Computed values

ωB97M-V//ωB97X-D3(BJ) run on gaseous InCl3(PH3), name: trichloro(phosphine)indium finished: adiabatic minus vertical energy of the anion (relaxed anion is a loose complex of fragments) = -1.55 eV
ωB97M-V//ωB97X-D3(BJ) run on gaseous Sn(O)Me, name: methyloxotin finished: energy change of the anion on relaxation from the neutral geometry = -0.09 eV
ωB97M-V//ωB97X-D3(BJ) run on gaseous CoO2, name: cobalt dioxide (remark: a ground state's spin is unsure; spin-contaminated) finished: energy change of the anion on relaxation from the neutral geometry = -0.17 eV
ωB97M-V//ωB97X-D3(BJ) run on gaseous Nb(O)H, name: hydridooxoniobium (remark: a ground state's spin is unsure; spin-contaminated) finished: energy change of the anion on relaxation from the neutral geometry = -0.09 eV
ωB97M-V//ωB97X-D3(BJ) run on gaseous MnH(CO)4, name: tetracarbonylhydridomanganese finished: energy change of the anion on relaxation from the neutral geometry = -0.29 eV
ωB97M-V//ωB97X-D3(BJ) run on gaseous Rh(CO)(NO), name: carbonyl(nitrosyl)rhodium (remark: spin-contaminated) finished: energy change of the anion on relaxation from the neutral geometry = -0.36 eV
ωB97M-V//ωB97X-D3(BJ) run on gaseous TaCl3(OEt), name: trichloro(ethoxo)tantalum (remark: spin-contaminated) finished: energy change of the anion on relaxation from the neutral geometry = -0.75 eV
ωB97M-V//ωB97X-D3(BJ) run on gaseous InCl2(NSi2H6), name: dichloro(disilylamido)indium finished: energy change of the anion on relaxation from the neutral geometry = -1.48 eV
ωB97M-V//ωB97X-D3(BJ) run on gaseous NiO2, name: nickel dioxide (remark: a ground state's spin is unsure) finished: energy change of the anion on relaxation from the neutral geometry = -0.22 eV
ωB97M-V//ωB97X-D3(BJ) run on gaseous CuCp, name: (cyclopentadienyl)copper (remark: a structure keeps a stray imaginary mode) finished: energy change of the anion on relaxation from the neutral geometry = -0.09 eV
ωB97M-V//ωB97X-D3(BJ) run on gaseous Co(CO)(NO), name: carbonyl(nitrosyl)cobalt (remark: spin-contaminated) finished: energy change of the anion on relaxation from the neutral geometry = -0.54 eV
ωB97M-V//ωB97X-D3(BJ) run on gaseous RhF, name: rhodium monofluoride (remark: a ground state's spin is unsure) finished: energy change of the anion on relaxation from the neutral geometry = -0.09 eV
ωB97M-V//ωB97X-D3(BJ) run on gaseous IrF2Cl2, name: dichlorodifluoroiridium finished: energy change of the anion on relaxation from the neutral geometry = -0.20 eV
ωB97M-V//ωB97X-D3(BJ) run on gaseous CrO2, name: chromium dioxide finished: energy change of the anion on relaxation from the neutral geometry = -0.14 eV
ωB97M-V//ωB97X-D3(BJ) run on gaseous Pd(acac), name: (acetylacetonato)palladium finished: energy change of the anion on relaxation from the neutral geometry = -0.36 eV
ωB97M-V//ωB97X-D3(BJ) run on gaseous WF4(OH), name: tetrafluoro(hydroxo)tungsten (remark: a ground state's spin is unsure) finished: energy change of the anion on relaxation from the neutral geometry = -0.58 eV
ωB97M-V//ωB97X-D3(BJ) run on gaseous MoH2Cl2, name: dichlorodihydridomolybdenum finished: energy change of the anion on relaxation from the neutral geometry = -0.58 eV
ωB97M-V//ωB97X-D3(BJ) run on gaseous Zr(OH)2, name: dihydroxozirconium (remark: a ground state's spin is unsure) finished: energy change of the anion on relaxation from the neutral geometry = -0.07 eV
ωB97M-V//ωB97X-D3(BJ) run on gaseous La(NH2), name: amidolanthanum finished: energy change of the anion on relaxation from the neutral geometry = -0.01 eV